{"compound": "alpha-Al2O3", "space_group": "R-3c", "system": "Si on Al's site next to a vacancy of Al, in its lowest form at each charge", "method": "hybrid DFT (HSE06)", "remark": "the supercell may bias an open shell's anisotropy; not checked against measurements", "ΔEf (q = 0) at a hydrostatic volume change ΔV/V0 = -1.5% [meV]": -10, "ΔEf (q = 0) at a hydrostatic volume change ΔV/V0 = +1.5% [meV]": -5, "formation energy at -2% (001) biaxial strain relative to the unstrained crystal, q = 0 [meV]": -255, "formation energy at +2% (001) biaxial strain relative to the unstrained crystal, q = 0 [meV]": 90, "ΔE_form (-1% strain, uniaxial stress ∥ [100], q = 0, most stable orientation) [meV]": -52, "ΔE_form (+1% strain, uniaxial stress ∥ [100], q = 0, most stable orientation) [meV]": 6}
{"compound": "gaseous PH2(vinyl)", "system": "name: vinylphosphine", "method": "ωB97M-V//ωB97X-D3(BJ)", "contribution of phosphorus 3p atomic orbitals to the molecular orbital that loses an electron on vertical ionization [%]": 70, "contribution of phosphorus 3s atomic orbitals to the molecular orbital that loses an electron on vertical ionization [%]": 14, "contribution of hydrogen 1s atomic orbitals to the molecular orbital that loses an electron on vertical ionization [%]": 9, "contribution of carbon 2p atomic orbitals to the molecular orbital that loses an electron on vertical ionization [%]": 5, "root-mean-square (RMS) radius of the orbital from which the electron is removed in vertical ionization [Å]": 1.5}
{"compound": "interstitial Mo in organosilicate glass (SiCOH) with CH2 making up a quarter of the inter-silicon bridges", "system": "0 charge state, average over supercells", "method": "HSE06 on r2SCAN geometries", "remark": "not checked against measurements; the glass is a bond-switching model; an electronic state is unsure; a lower path may be missing", "barrier to diffuse 10 Å from its lowest-energy site [eV]": 3.16}
{"compound": "the reaction cyclo[CH(SiH)CHCHCHCH]* → (Cp)* + SiH* on Si-terminated tetragonal MoSi2(112)", "method": "r2SCAN+rVV10//rev-vdW-DF2", "remark": "the same calculation in rev-vdW-DF2 missed its lab check; the surface itself rearranges; the saddle has no imaginary mode on a rigid slab", "ETS − EIS, with the adsorbed reactant as initial state [eV]": 0.67}
{"compound": "methylated a-SiO2 slab modeling SiOCH, bearing 2.8 Si-CH3 groups and 1.4 OH groups per nm²", "system": "tricarbonyl(1,3-cyclohexadiene)ruthenium adsorbed on a full inhibitor layer of bis(dimethylamino)dimethylsilane (bound by SiMe2(NMe2)2 + H* → SiC4H12N* + C2H7N; 0.7 per nm²), 1.45 nm² periodic slab, gas held at 10 Pa", "method": "transition-state theory on HSE06-D3(BJ)//r2SCAN+rVV10", "remark": "not checked against measurements; one patch of a glass that a learned potential made; the slab may have a lower form; with estimated vibrations", "log10 θ_mol,eq (fractional, non-reactive) at 250 °C": -8.3}
{"compound": "gas-phase addition of BH3 to MoO2I2 to form MoH(O)(BH2O)I2", "method": "ωB97X-D3(BJ)", "ΔSr(T = 298 K, P = 1 bar) [J/(mol K)]": -129.5, "reaction zero-point energy change ΔE_ZPE [kJ mol⁻¹]": 10.3}
{"compound": "CF3C(O)CC(CF)O on Cu(111)", "method": "r2SCAN+rVV10//rev-vdW-DF2", "remark": "the same calculation in rev-vdW-DF2 missed its lab check", "energy of formation from H2O(g), CH4(g), HF(g) and H2(g) [eV]": 11.36}
{"compound": "tin-doped HfO2 in the polar Pca2_1 phase, Sn on 6.25% of cation sites", "system": "(001) film, equibiaxial strain +2%, one SQS realization, cell contents Hf30Sn2O64", "method": "HSE06 on r2SCAN+rVV10 geometries", "remark": "not checked against measurements", "calculated band gap (counting any defect levels) [eV]": 5.55}